Calculated properties

transition-state theory with Eckart tunneling on ωB97M-V//ωB97X-D3(BJ) predicts that the gas-phase silylation reaction GeH4 + SiH2Cl2 → GeH3SiHCl2 + H2 (remark: not checked against measurements) has a log₁₀[k∞(100 °C)/(cm³ molec⁻¹ s⁻¹)] of -50.0, a log₁₀[k∞(200 °C)/(cm³ molec⁻¹ s⁻¹)] of -42.2, a log₁₀[k∞(300 °C)/(cm³ molec⁻¹ s⁻¹)] of -37.1 and a log₁₀[k∞(400 °C)/(cm³ molec⁻¹ s⁻¹)] of -33.4.
r2SCAN+rVV10 predicts that an MFM capacitor at 0 V (ferroelectric: Pca21 Hf0.5Zr0.5O2 (001), both electrodes: Si-terminated CoSi2 (001)) (8 cation planes thick, ordered alloy, fluorite-type CoSi2 strained to fit the film, abrupt single-domain model, polarization counted from cubic fluorite, with 1/2 O removed for each outermost cation at its top interface, polarized toward the top interface, planes counted from the interface that the polarization points away from) (remark: not checked against measurements; the electrode is strained by up to 5.1%) has a Fermi-level density of states of cation layer 7 of 0.014 per eV per cation and a Fermi-level density of states of cation layer 8 of 0.16 per eV per cation.
DFT-r2SCAN predicts that Be on Al's site next to O on As's site in zinc-blende AlAs (space group F-43m) (charge 0, C3v symmetry, atom: the defect's O, with 3 Al as neighbours) has an ωE (stiffest axis, all other atoms clamped) of 421 cm-1, a middle principal Einstein frequency of the atom with the rest of the lattice held fixed of 421 cm-1 and a lowest vibrational wavenumber from the single-atom partial Hessian (all other atoms frozen) of 314 cm-1.
r2SCAN ΔSCF on r2SCAN+rVV10 geometries predicts that an Al atom (bonded to H and 2 C, and to N of the surface) of intact adsorbed AlHMe2 on bare TiN (100) substrate (areal coverage of 0.86 per square nanometer) (remark: its lab check passed, but had no case like this; its calibration, in a metal, may not carry over) has a binding energy of the Al 2p3/2 photoemission line (zero at the Fermi level, calibrated using one measured line) of 73.64 eV.